* MgCd$_{2}$ZnSe$_{4}$ [I$\bar{4}$, no. 82]: r²SCAN+SOC intrinsic Seebeck coefficient at 900 K -674 μV/K
* ordered GeTe$_{0.25}$Se$_{0.75}$ [R3m, no. 160]: r²SCAN+SOC (remark: The undoped crystal's own electrons and holes change the coefficient by 10 μV/K or more up to 10¹⁸ per cm³ at 300 K, up to 10¹⁹ at 600 K and up to 10²⁰ at 900 K, and the second set's often at heavier doping and lower temperature too. Those values hang on the gap, and on giving electrons and holes the same relaxation time. r2SCAN usually makes a gap too narrow. HSE06 gives these bands a gap of 0.21 eV) intrinsic Seebeck coefficient along the a axis at room temperature 55 μV/K, intrinsic Seebeck coefficient along the a axis at 600 K 61 μV/K, intrinsic Seebeck coefficient along the a axis at 900 K 56 μV/K, undoped c-axis Seebeck coefficient at room temperature -169 μV/K, undoped c-axis Seebeck coefficient at 600 K -136 μV/K, undoped c-axis Seebeck coefficient at 900 K -107 μV/K
* AlGeTe [R$\bar{3}$m, no. 166]: r²SCAN+SOC (remark: The undoped crystal's own electrons and holes change the coefficient by 10 μV/K or more up to 10¹⁸ per cm³ at 900 K, and the second set's often at heavier doping and lower temperature too. Those values hang on the gap, and on giving electrons and holes the same relaxation time. r2SCAN usually makes a gap too narrow. HSE06 gives these bands a gap of 1.20 eV) intrinsic Seebeck coefficient along the a axis at 600 K -715 μV/K, intrinsic Seebeck coefficient along the a axis at 900 K -498 μV/K, undoped c-axis Seebeck coefficient at 600 K 580 μV/K, undoped c-axis Seebeck coefficient at 900 K 350 μV/K
* Ba2MgGa2P4 [C2/m]: r²SCAN+SOC (remark: The undoped crystal's own electrons and holes change the coefficient by 10 μV/K or more up to 10¹⁹ per cm³ at 600 K and up to 10²⁰ at 900 K, and the second set's often at heavier doping and lower temperature too. Those values, of which some even have their sign reversed, hang on the gap, and on giving electrons and holes the same relaxation time. r2SCAN usually makes a gap too narrow. HSE06 gives these bands a gap of 0.91 eV) thermopower S (undoped, best-conducting direction, 300 K) 570 μV/K, thermopower S (undoped, best-conducting direction, 600 K) -600 μV/K, thermopower S (undoped, best-conducting direction, 900 K) -425 μV/K, S (undoped, second-best conducting axis, 300 K) -1019 μV/K, S (undoped, second-best conducting axis, 600 K) 478 μV/K, S (undoped, second-best conducting axis, 900 K) 391 μV/K